trigonal LaGdO2Se [P3m1], lattice fixed to that of LaGdO2S by HSE -> calculated energy band gap 3.58 eV